Computed values

1. HfTiCu3 (P21/m), 2 + 2 superlattice: DFT-PBEsol cell volume per atom 14 A^3/atom
2. TiNiPt2Ga2 (Amm2): DFT-PBEsol electronic density of states near the Fermi level (within about 0.4 eV) 0.662 states/eV per atom, frequency of the highest optical mode at Γ in the computed cell 259.4 1/cm
3. 1T-PdSe2 (P-3m1): HSE06+D3(BJ) C33 87.65 GPa, C44 34.13 GPa, ν_H 0.307
4. Y3PSbAs (Pmmn), 2 + 2 superlattice: PET-OMAD-S (machine-learned potential) formation energy -1.5 eV per atom
5. K6OSe2 (P-3m1): DFT-r2SCAN orientationally averaged effective hole mass (harmonic average) 1.652 m_e, median photon energy of the optical transitions 6.094 eV
6. Zr2Ti2Mn3Rh (P4/mmm), 4 + 4 superlattice: DFT-PBEsol (remark: doubtful: it relaxed to a cell whose proportions differ from the given one's by over 8%) R(589 nm) 59.73 %, index of refraction n for 589 nm light 4.151, extinction coefficient at 589 nm 3.833, index of refraction n for 193 nm light 0.912, extinction coefficient at 193 nm 2.637
7. ScInN2 (P-421m), 2 + 2 superlattice: evGW@r2SCAN threshold energy for strong absorption (10 per micrometer) 3.558 eV, R(589 nm) 17.85 %, index of refraction n for 589 nm light 2.463, extinction coefficient at 589 nm 0.000, index of refraction n for 193 nm light 2.646, extinction coefficient at 193 nm 1.802
8. CaCoRuSiGe (P4mm), 1 + 1 superlattice: DFT (LDA) electronic density of states near the Fermi level (within about 0.4 eV) 0.688 states/eV per atom
9. rock-salt KCl: DFT-PBEsol frequency of the highest optical mode at Γ in the computed cell 138.3 1/cm
10. Ni3GeTe2, sheet: HSE06+D3(BJ) (remark: doubtful: it includes the strain energy of another functional's geometry) formation energy -0.2 eV per atom
11. Sc3Bi2Te (P-3m1): DFT-HSE06 cell volume per atom 26 A^3/atom
12. TiNbNi2Cu2 (P-3m1): DFT-r2SCAN cell volume per atom 13 A^3/atom
13. Nb5RuSiGe (Pmm2), 1 + 1 superlattice: r2SCAN+D3(BJ)-ATM cell volume per atom 16 A^3/atom
14. MnFeIr4Co2 (Pmmm), 1 + 1 superlattice: DFT-PBEsol net spin moment 0.6 Bohr magnetons per atom
15. LaCuZn2Ge (Imm2): PET-OMat-S (machine-learned potential) cell volume per atom 19 A^3/atom
16. Cd2TeSSe4 (C2/m), 1 + 1 superlattice: DFT-PBEsol electronic density of states near the Fermi level (within about 0.4 eV) 0.200 states/eV per atom